Simulation summary

## reaction BC* → B* + C* on Ni/Si-terminated NiSi(111)
optB88-vdW//rev-vdW-DF2 results
remark: not checked against measurements; the surface itself rearranges
reaction energy with each species adsorbed separately: 0.19 eV

## the reaction CCHCH2CCCH2CH2CO* + O* → CCHCHCCCH2CH2CO* + OH* on Ir(211)
rev-vdW-DF2 results
remark: not checked against measurements
reaction energy with each species adsorbed separately: -0.25 eV

## surface reaction CH3C(C)O_ads → CH3CO_ads + C_ads over Ni(111)
optB88-vdW//rev-vdW-DF2 results
remark: not checked against measurements
reaction energy with each species adsorbed separately: 0.51 eV

## reaction MoH2(EtCp)* → MoH(EtCp)* + H* on Mo(110)
optB88-vdW//rev-vdW-DF2 results
remark: this method puts whole depositions too far uphill
reaction energy with each species adsorbed separately: 0.04 eV

## reaction AlH2(EtCp)* → AlH2* + (EtCp)* on Al/Ir-terminated IrAl(110)
optB88-vdW//rev-vdW-DF2 results
remark: this method puts whole depositions too far uphill; a bond is so stretched that an adsorbate may be little more than its pieces; a pose with a barely broken bond is lower
reaction energy with each species adsorbed separately: -0.52 eV

## the reaction SiH3SiH2SiH2* → SiH2SiH2* + SiH3* on Si-terminated NiSi2(111)
rev-vdW-DF2 results
remark: not checked against measurements
reaction energy with each species adsorbed separately: -0.86 eV

## amorphous HfO2 with 6.7 OH per nm², reaction O-H* + HfCpCl3 → O-Hf(C5H5)Cl2* + HCl (HfCpCl3 = trichloro(cyclopentadienyl)hafnium) at a full inhibitor layer of bis(dimethylamino)dimethylsilane (bound by SiMe2(NMe2)2 + H* → SiC4H12N* + C2H7N; 1.7 per nm²), less one molecule per cell,, 1.19 nm² cell
HSE06-D3(BJ)//r2SCAN+rVV10 results
remark: not checked against measurements; one patch of a glass that a learned potential made; the separated products may be too high
overall reaction energy, separated reactants to separated products: -0.93 eV

## Si(100)-(2×1), with one Cl on each dimer atom, etch step (*Ge)2(*GeCl)SiCl + Cl(g) → (*Ge)2SiCl2 + *GeCl• (Cl• breaking the Si-Ge dimer bond, from the Si side; Ge in place of three of the site's Si neighbours), 1.18 nm² cell
rev-vdW-DF2//r2SCAN+rVV10 results
remark: not checked against measurements; other bonds change too; without the halogen atom's spin-orbit coupling
product energy with respect to the separated reactants: -1.70 eV

## CCHCCHCC* → CCHCC* + CHC* on Ru(10-15)
optB88-vdW//rev-vdW-DF2 results
remark: not checked against measurements
reaction energy with each species adsorbed separately: -0.52 eV

## amorphous MoO3 with an OH density of 4.1 nm⁻², as a model of native Mo oxide, reaction O-H* + Hf(OtBu)4 → O-Hf(OtBu)3* + tBuOH (Hf(OtBu)4 = tetrakis(tert-butoxo)hafnium), slab cell with a surface area of 1.46 nm²
HSE06-D3(BJ)//r2SCAN+rVV10 results
remark: not checked against measurements; one patch of a glass that a learned potential made
reaction energy before product desorption, relative to the separated reactants: -1.89 eV

## dissociation of adsorbed SiF2I2 into SiF2I* and I* on Si-terminated t-WSi2(112) (tetragonal)
RPBE//rev-vdW-DF2 results
remark: not checked against measurements
reaction energy with each species adsorbed separately: -1.56 eV

## a-TiO2 with an OH site density of 4.1 sites/nm², reaction [C5H6N]* + Ru(tmm)(CO)3 → [C5H6N]Ru(tmm)(CO)2* + CO (Ru(tmm)(CO)3 = tricarbonyl(trimethylenemethane)ruthenium) at a full inhibitor layer of pyridine (bound by pyridine + H* → C5H6N*; 1.4 per nm²), less one molecule per cell,, slab cell with a surface area of 1.46 nm²
ωB97M-V//r2SCAN+rVV10 results
remark: not checked against measurements; a product has no bond to the surface, and might desorb; one patch of a glass that a learned potential made
reaction energy before product desorption, relative to the separated reactants: 0.89 eV
overall reaction energy, separated reactants to separated products: 1.17 eV